Crystal & System & Theory & Remark & 0 K thermochemical threshold energy [eV] \\
\hline
gas-phase dissociative ionization e⁻ + tBuCHO → tBu⁺ + HCO + 2 e⁻ & parent molecule: 2,2-dimethylpropanal & CCSD(T)//ωB97X-D3(BJ) & - & 10.26 \\
gas-phase dissociative electron attachment e⁻ + SeCl(OEt) → SeCl + OEt⁻ & - & r²SCAN-D4//ωB97X-D3(BJ) & not checked against measurements & 0.68 \\